Calculated properties

HSE06 predicts that rhombohedral LiScS₂ (R-3m, No. 166) has a computed bandgap of 2.50 eV.